Simulation summary

Calculations on rhombohedral SrAl2HfO6 (R32) with DFT (PBEsol) (remark: doubtful) yield a harmonic mean of the directional hole effective masses of 1.905 m_0.
Calculations on tetragonal La2SbF2Cl (P4mm) with r2SCAN meta-GGA (remark: doubtful) yield a harmonic mean of the directional hole effective masses of 0.303 m_0.
Calculations on AgLiTa2O6 (R3) (on the lattice of NaLiTa2O6) with optB88-vdW (remark: doubtful) yield a harmonic mean of the directional hole effective masses of 1.914 m_0.
Calculations on trigonal YBiAl2O6 (P-3m1) with DFT (PBE) yield a harmonic mean of the directional hole effective masses of 1.408 m_0.